## MgSnO2 [Pmn21]
PBEsol results
mean atomic volume: 14.6 Å3/atom

## NbOSe, 2D form
PBE results
DOS within ~0.2 eV of E_F: 1.204 states/eV per atom

## Se [P3121], +3% biaxial strain in the (0001) plane
PBEsol+D3(BJ) results
remark: without LO-TO splitting
highest-frequency Γ mode without LO–TO splitting: 204 cm^-1
experimental value: unstrained Se (trigonal selenium, P3121): highest zone-centre phonon 237 cm⁻¹ (single crystal, A1, Raman)

## graphite (carbon) [P63/mmc, no. 194], +1% equibiaxial strain in (0001)
r2SCAN+rVV10 results
cell length a: 2.480 Å
c: 6.680 Å
mass density: 2.242 g/cm^3
average nearest-neighbour interatomic distance: 1.432 Å
min. C–1NN distance: 1.432 Å
distance from C to its farthest first-shell neighbor: 1.432 Å
experimental value: unstrained C (hexagonal diamond (lonsdaleite, 2H), P63/mmc): density 3.52 g/cm³ (theoretical density from lattice constants); unstrained C (hexagonal, P63/mmc): a = 2.461, c = 6.701 Å (293 K)